DFT results

| Formula | Symmetry | System | Theory | Result |
|---|---|---|---|---|
| ZrS2 | - | nanosheet, ε_xx = +1.5%, other strain components zero, x ∥ shortest lattice vector | WC | frequency of the lowest Γ-point optical mode (negative values denote imaginary frequencies) 150.7 cm-1 |
| alumotantite (AlTaO4) | - | biaxial ε_∥ = +1%, (001) plane | mBJ | directionally averaged hole effective mass (harmonic mean) 1.826 m₀ |
| Ga2AlAs3 | Imm2 | -0.8% uniaxial strain along [010] | PBE+D3 | directionally averaged hole effective mass (harmonic mean) 0.117 m₀; energy difference ΔE with respect to the unstrained lattice 0.512 meV atom⁻¹; applied uniaxial stress (σ > 0 for tension) -0.879 GPa |
| ordered Hf0.5Zr0.5N | R-3m, no. 166 | biaxial ε_∥ = -2.25%, (0001) plane | WC | theoretical band gap E_g 0.00 eV |